DFT results

[r²SCAN+rVV10] Ga5NP4 in Imm2, orthorhombic: conduction-band effective mass = 0.14 m_e
[PET-MAD-S 1.6 (machine-learned potential)] HgMg2Se4Zn in R3m, rhombohedral: second-order elastic constant C44 = 15.80 GPa, Hill-averaged Poisson ratio = 0.341, isotropic aggregate VP = 3.819 km s⁻¹, transverse acoustic velocity vT in polycrystalline form = 1.875 km s⁻¹, Debye temperature from elastic constants = 210.9 K
[r²SCAN+rVV10] GeSb2Se4 in R-3m, rhombohedral, uniaxially strained by -1.5% along [0001]: total energy per atom referenced to zero strain = 0.715 meV per atom, uniaxial stress (tension positive) = -0.605 GPa
[PET-OMat-S (machine-learned potential)] Ca3Ga2SrZn6 in R3m, rhombohedral: second-order elastic constant C44 = 22.74 GPa, Hill-averaged Poisson ratio = 0.243, isotropic aggregate VP = 3.437 km s⁻¹, transverse acoustic velocity vT in polycrystalline form = 2.003 km s⁻¹, Debye temperature from elastic constants = 238.2 K
[PET-MAD-S 1.6 (machine-learned potential)] GaTa in P21/m, monoclinic: largest normal-mode wavenumber at the simulation cell's Brillouin-zone center = 283.2 cm⁻¹
[r²SCANh] CaGeOSr2 in P4/mmm, tetragonal: mean atomic volume = 24 Å^3/atom
[r2SCAN] HfNb5 in C2/m, monoclinic, lattice fixed to that of TiNb5 (remark: without LO-TO splitting): highest phonon wavenumber at q = 0 (without LO–TO splitting) = 200 cm⁻¹
[OFR2] Al2NiRuTi2 in P-6m2, hexagonal: density of states N(E) averaged over approximately EF ± 0.2 eV = 0.733 states/eV per atom